Computed values

crystal, symmetry, case, functional, remark, result
rutile MgF2, P42/mnm, interstitial As, hybrid DFT (HSE06), a lower state may be missing; an unsure finite-size correction; the carriers may be the host's own; a charge may not be stable; the host's gap may be too narrow; this method missed its lab check, (5+/3+) thermodynamic transition level above the valence band edge 0.92 eV; (5+/3+) thermodynamic transition level below the conduction band edge 8.54 eV
hafnium zirconate, "Cmmm, no. 65", interstitial Ti (Tiᵢ), hybrid DFT (HSE06), a lower state may be missing; less sure for a partly filled d or f shell; a charge may not be stable; the carriers may be the host's own; the host's gap may be too narrow; this method missed its lab check, (−/2−) thermodynamic transition level above the valence band edge 5.14 eV; (−/2−) thermodynamic transition level below the conduction band edge 0.18 eV